{"formula": "Si₀.₅Ge₀.₅(100)(2×1) at 1 ML H coverage (one H on each dimer atom)", "case": "reaction Ge-H* + SiH4 → Ge-SiH3* + H2, in-plane cell area 1.22 nm²", "xc": "r2SCAN+rVV10", "remark": "one random arrangement of the alloy", "Si-Ge distance of the bond formed in the reaction, in the product geometry [Å]": 2.37}